Calculated properties

vdW-DF-cx run on MoTa, thin (100)-oriented layer, about 10 Å thick, with Ti for the outermost Ta finished: density of states within about 0.2 eV of the Fermi level = 1.247 states/eV per atom
MACE-MPA-0 (machine-learned potential) run on AuBiInNi2 (space group P3m1), neutral nickel vacancy (VNi) (next to 3 Au, 2 Bi, 3 In and 3 Ni), 30-atom cell, from the pure elements finished: formation energy = -0.21 eV
PET-MAD-S 1.6 (machine-learned potential) run on Hf2N3Ti (space group I4/mmm), neutral nitrogen vacancy (VN) (next to 5 Hf and 1 Ti), 30-atom cell, from the pure elements finished: formation energy = 3.45 eV
PBE run on Sr2Pb2Bi3Cl3 (space group Cm) finished: density = 6.280 g/cm³, mean distance to the nearest neighbour = 3.052 Å, lattice constant a = 15.88 Å, lattice constant b = 4.906 Å, lattice constant c = 10.22 Å, β of the conventional cell = 118.5 °
PBE run on BiPd (space group P63/mmc), neutral bismuth vacancy (VBi), 32-atom cell finished: density of states within about 0.4 eV of the Fermi level = 0.511 states/eV per atom
HSEsol run on ordered Cs1.5Rb1.5OBr (space group Fmmm) (remark: doubtful: it includes the strain energy of another functional's geometry) finished: energy of mixing from Rb3OBr and Cs3OBr in the Pm-3m structure = 2.461 meV/atom
PBE run on Ir2Ni, thin (0001)-oriented layer, about 13 Å thick ({111} on the underlying cubic axes), with Pd for the outermost Ir finished: net magnetic moment = 0.19 μB per atom
PBE run on InO7ScSi2 (space group C2), tin at the indium position (SnIn), 1 in 4 (remark: doubtful: it includes the strain energy of another functional's geometry) finished: substitution energy = 1.42 eV